Computed values

crystal & symmetry & system & method & remark & result \\
\hline
Ni2Pt6GeSi3 & Pm & - & LDA & - & density of states N(E) averaged over approximately EF ± 0.4 eV 0.299 states/eV per atom \\
tetragonal NbSi2C3 & I-4m2 & neutral Cu interstitial defect, calculated in a cell of 30 atoms & r2SCAN & - & density of states N(E) averaged over approximately EF ± 0.4 eV 0.314 states/eV per atom \\
NbW2MoSe8 & Pmm2 & neutral Mo-on-W antisite (site 1 of 2), 24-atom cell & PBE & - & density of states N(E) averaged over approximately EF ± 0.4 eV 0.268 states/eV per atom \\
orthorhombic Al2NiPt & Pmn21 & Ga replacing Ni, 25% Ga-doped & r2SCAN & - & density of states N(E) averaged over approximately EF ± 0.4 eV 0.316 states/eV per atom \\
Ru3Ga4 & P-1 & Al substituting for Ga (6-fold site), under -0.5% of biaxial strain in the (100) plane, 1 in 20 & r2SCAN & - & density of states N(E) averaged over approximately EF ± 0.4 eV 0.669 states/eV per atom \\
rhombohedral ordered Ta0.5Nb0.5C & R-3m & neutral Ta antisite on the Nb site, calculated in a cell of 28 atoms & PBEsol & - & density of states N(E) averaged over approximately EF ± 0.4 eV 0.329 states/eV per atom \\
In2CO & P3m1 & Cl substituting for O, 1 in 9 & PBE & - & density of states N(E) averaged over approximately EF ± 0.4 eV 0.169 states/eV per atom \\
tetragonal Ni2YB2C & I4/mmm & Au replacing Ni, 25% Au-doped & PBE+SOC & - & density of states N(E) averaged over approximately EF ± 0.4 eV 0.458 states/eV per atom \\
Nb5VN6 & P-6 & - & BLYP & - & density of states N(E) averaged over approximately EF ± 0.4 eV 0.272 states/eV per atom \\
rock-salt TiN & Fm-3m & neutral Ti vacancy, 32-atom cell & PBE & doubtful: the result may have an error that comes from the set-up or the analysis & density of states N(E) averaged over approximately EF ± 0.4 eV 0.426 states/eV per atom \\
rhombohedral ordered BeIr2Ga0.5Al0.5 & R-3m & Ge replacing Al, 1 out of 4 & LDA & doubtful: the average over energy may be far from the value at the Fermi level itself, and can even change the other way & density of states N(E) averaged over approximately EF ± 0.4 eV 0.251 states/eV per atom \\
NbWS3Se & Cm & - & r²SCAN+D3(BJ) & doubtful & density of states N(E) averaged over approximately EF ± 0.4 eV 0.402 states/eV per atom \\
rhombohedral ordered Hf0.8Ti0.2C & R-3m & neutral vacancy on the Ti sublattice, calculated in a cell of 40 atoms & vdW-DF-C09 & - & density of states N(E) averaged over approximately EF ± 0.4 eV 0.252 states/eV per atom \\
hexagonal Al5Co2 & P63/mmc & Si replacing Al (next to 10 Al and 3 Co), 1 out of 20 & r2SCAN & doubtful: the average over energy may be far from the value at the Fermi level itself, and can even change the other way & density of states N(E) averaged over approximately EF ± 0.4 eV 0.261 states/eV per atom \\
monoclinic ordered Hf0.125Ti0.875Si & Pm & neutral vacancy on the Ti sublattice (site 6 of 7), calculated in a cell of 32 atoms & PBE & - & density of states N(E) averaged over approximately EF ± 0.4 eV 0.483 states/eV per atom \\
orthorhombic Co2Hf3Ge3 & Cmcm & - & PBE & - & density of states N(E) averaged over approximately EF ± 0.4 eV 0.696 states/eV per atom \\
Hf2TeSe3 & P-3m1 & Nb substituting for Hf (next to 4 Se and 2 Te), 8.33% Nb & PBE+D3(BJ) & doubtful & density of states N(E) averaged over approximately EF ± 0.4 eV 0.251 states/eV per atom \\
tetragonal Ga3Co & P42/mnm & - & PBEsol & - & density of states N(E) averaged over approximately EF ± 0.4 eV 0.348 states/eV per atom \\
tetragonal Si2CGe & P-4m2 & - & r2SCAN & - & density of states N(E) averaged over approximately EF ± 0.4 eV 0.164 states/eV per atom \\
PbSi4CGe4 & Imm2 & - & r²SCAN+rVV10 & doubtful & density of states N(E) averaged over approximately EF ± 0.4 eV 0.134 states/eV per atom \\
trigonal Zr2TiN3 & P-3m1 & neutral vacancy on the Zr sublattice, calculated in a cell of 24 atoms & PBE & - & density of states N(E) averaged over approximately EF ± 0.4 eV 0.336 states/eV per atom \\
GaB5Sb3As3 & Cm & - & PBE & - & density of states N(E) averaged over approximately EF ± 0.4 eV 0.076 states/eV per atom; mixing energy relative to GaB5As6 and GaB5Sb6 in the Cm structure 64.22 meV atom⁻¹ \\
hexagonal Sc2CO & P-6m2 & neutral Cu interstitial defect, calculated in a cell of 32 atoms & PBE & - & density of states N(E) averaged over approximately EF ± 0.4 eV 0.108 states/eV per atom \\
monoclinic Ti2HfN3 & P2/m & - & r²SCAN+SOC & - & density of states N(E) averaged over approximately EF ± 0.4 eV 0.402 states/eV per atom \\